Task: estimate the r²SCAN ΔSCF on r²SCAN+rVV10 geometries result for a C atom (in CH3AlClO3; bonded to 2 H, O and Al) of the adsorbed product of the step O-AlMeCl* + O3 → O-AlCl(CH2-OOOH)* (earlier: AlMe2Cl monomer binds at O-H and loses Me as CH4) on hydroxylated α-Al2O3(0001), with 15.3 bridging OH per nm² (coverage 0.73 per nm²) (remark: not checked against measurements; the product may have lower forms).
Answer: C 1s BE shift from the vapor-phase Me2AlCl value for C with bonds to 3 H and Al -1.01 eV, carbon 1s initial-state core-level shift relative to C bonded to 3 H and Al in gaseous AlMe2Cl 0.08 eV and screening contribution to the C 1s CLS relative to gas-phase DMACl (C bonded to 3 H and Al) -1.09 eV